Computed values

Formula & Symmetry & Case & Functional & Remark & Result & lab value \\
\hline
Hf1 Si1 W1 & P6̄2m, #189 & - & PET-OMat-S (machine-learned potential) & - & lowest optical phonon frequency at Γ (imaginary shown as negative) 90.70 1/cm & - \\
BeHgZn2Se4 & R3m & - & r2SCAN & - & lattice parameter a 3.988 Å; unit cell dimension c 39.86 Å; ρ 5.954 g/cm³; mean nearest-neighbour (NN) spacing 2.393 Å; distance from beryllium to the closest atom in its first coordination shell 2.214 Å; maximum first-shell bond length around beryllium 2.388 Å & - \\
K4Au4SnPb & C2 & - & MS-PBEl & - & DOS within ~0.2 eV of EF 0.284 states/eV per atom & - \\
Au6ZnGa & Pmmm & - & vdW-DF3-opt2 & - & DOS within ~0.4 eV of EF 0.288 states/eV per atom & - \\
Mo1 O8 V2 & Cmm2, #35 & +1.5% uniaxial strain along [100] & HSE06 & - & calculated VBM–CBM gap 2.00 eV & - \\
Be2 S1 Te3 Zn2 & R3m, #160 & - & PET-OMat-S (machine-learned potential) & - & elastic stiffness constant C44 27.91 GPa; Poisson's ratio νH in the Hill approximation 0.252; aggregate compressional wave velocity VP 4.388 km s⁻¹; shear sound speed (polycrystalline) 2.527 km s⁻¹; Debye characteristic temperature from elastic data 290.8 K & - \\
Ba2 Fe1 O5 & I4mm, #107 & spins parallel & r2SCAN & - & volume per atom 16.3 Å3/atom & - \\
Al1 As2 In3 Sb2 & P3m1, #156 & - & PET-OMAD-S (machine-learned potential) & - & lowest optical phonon frequency at Γ (imaginary shown as negative) 28.59 1/cm & - \\
Pd1 Si4 Ti2 Zr1 & Pm, #6 & +0.8% biaxial strain in the (010) plane & PBEsol & - & DOS within ~0.2 eV of EF 0.435 states/eV per atom; strain energy per atom 1.232 meV/atom; mean biaxial stress (tension positive) 1.686 GPa & - \\
Al4 Ga1 In1 N12 Sc6 & Cm, #8 & - & r2SCAN & - & directionally averaged hole effective mass (harmonic mean) 0.980 m0 & - \\
As1 Au1 Sr1 & P6̄m2, #187 & +1.2% biaxial strain in the (0001) plane & LDA & - & volume per atom 24.1 Å3/atom & - \\
AlInSi2O6 & P312 & - & LDA & - & formation energy per atom -2.13 eV per atom & - \\
Br2 I1 Rb1 & R3̄m, #166 & - & PBE0-1/3+SOC & - & calculated smallest valence-to-conduction band gap at the same k-point 4.367 eV & - \\
Cs1 K1 Nb2 O6 & Amm2, #38 & - & HSE06 & - & ρ 5.197 g/cm³; mean nearest-neighbour (NN) spacing 2.048 Å; lattice parameter a 7.808 Å; cell length b 6.062 Å; unit cell dimension c 6.127 Å; mean distance d_avg of the 12 nearest atoms from the Cs site 3.005 Å & - \\
K2 Mn1 S2 & Ibam, #72 & +1.5% uniaxial strain along [100], other dimensions held & LAK & - & total magnetic moment per atom 1.00 μB/atom & - \\
Pt3Se4 & C2/m & - & HSE06 & - & formation energy per atom -0.25 eV per atom & - \\
LiRhS2 & R-3m & - & LDA & - & calculated smallest valence-to-conduction band gap at the same k-point 0.947 eV & - \\
ordered Ga₀.₅Al₀.₅Bi & Cm, #8 & - & LDA & doubtful: it includes the strain energy of another functional's geometry & ΔE vs. I4̄2d order -1.251 meV/atom & - \\
Au3 In1 Sb2 & Cmcm, #63 & +2% uniaxial strain along [100] & SCAN & - & volume per atom 22.7 Å3/atom & - \\
Al2 Ge3 Zr5 & R3̄m, #166 & - & LDA & - & volume per atom 20.2 Å3/atom & - \\
Mo1 O4 Pt1 & P2/c, #13 & on the lattice of NiMoO4 & PBEsol & - & reflectivity at 589 nm 48.75 %; refractive index at 589 nm 3.011; imaginary part of the refractive index at 589 nm 2.723; refractive index at 193 nm 2.152; imaginary part of the refractive index at 193 nm 1.571 & - \\
C₂₄H₁₈N₆ & P1̄, #2 & at 1 GPa & rVV10 & doubtful: the gap is so narrow that the bands may be crossed or inverted & calculated VBM–CBM gap 0.13 eV & - \\
C₂H₈ClN₅O & P1̄, #2 & -4.5% uniaxial strain along [001], other dimensions held & HSE06+D3(BJ) & - & calculated VBM–CBM gap 5.84 eV & - \\
Ga5 Pt1 Sc3 & P6̄2m, #189 & - & AM05 & - & DOS within ~0.2 eV of EF 0.254 states/eV per atom & - \\
Cd1 Cu2 Pt4 Sc8 Zn1 & P2/m, #10 & -0.8% biaxial strain in the (001) plane & r2SCAN & - & volume per atom 17.8 Å3/atom & - \\
Y2SnTe4 & P1 & P1 order & PET-OMAD-S (machine-learned potential) & - & shear sound speed (polycrystalline) 1.696 km s⁻¹; Debye characteristic temperature from elastic data 174.2 K & - \\
LaGa2 & P6/mmm & - & AM05 & without LO-TO splitting & ω_max(Γ) 247 1/cm & - \\
O3 Sn1 Zn1 & Amm2, #38 & - & HSE06 & - & calculated VBM–CBM gap 2.18 eV & O3 Sn1 Zn1 (phase not stated): band gap = 3.5 eV (1e+20 carriers per cm³) \\
Cu2 O1 & Fm3̄m, #225 & - & r2SCAN & - & calculated VBM–CBM gap 0.00 eV & Cu2 O1 (cuprite, Pn-3m): band gap = 2.17 eV \\
VW2Si6 & Immm & at 8 GPa & rev-vdW-DF2 & - & DOS within ~0.2 eV of EF 0.293 states/eV per atom & - \\
Lu2ScInN & P4/mmm & - & PET-OMat-S (machine-learned potential) & - & volume per atom 19.7 Å3/atom & - \\
Ba2 La1 O6 Ta1 & P2₁/c, #14 & +6.75% shear strain between [001] and [010] & PBEsol & - & directionally averaged hole effective mass (harmonic mean) 2.053 m0; strain energy per atom 8.252 meV/atom; shear stress τ 2.772 GPa & - \\